Computed values

the gas-phase dissociative electron attachment e⁻ + GeMe(SiH3) → GeMe⁻ + SiH3 | CCSD(T)//ωB97X-D3(BJ) (remark: not checked against measurements) | 0 K thermochemical limit for the reaction: 1.57 eV